compound  space group  case  method  result
argutite (germania)  -  (100)-oriented surface, 6.6 Å film  DFT-r2SCAN  mean distance to the nearest neighbour 1.841 Å; distance between the film's outermost nuclei 6.338 Å; shortest distance between two atoms 1.815 Å
NiCoSi4  R-3m  (11-20) surface, 3.8 Å film  DFT-PBE  mean distance to the nearest neighbour 2.299 Å; distance between the film's outermost nuclei 2.102 Å; shortest distance between two atoms 2.285 Å
rhombohedral caesium oxide (Cs₂O)  R-3m, rhombohedral  (11-20)-oriented surface, 6.4 Å film  DFT-PBE  mean distance to the nearest neighbour 2.663 Å; distance between the film's outermost nuclei 4.492 Å; shortest distance between two atoms 2.572 Å
tetragonal CdTeMoO₆  P-42₁m, tetragonal  nanosheet, 1 layer  r²SCAN+D3(BJ)  mean distance to the nearest neighbour 1.860 Å; height between the outermost atoms 7.776 Å; lattice constant a 5.260 Å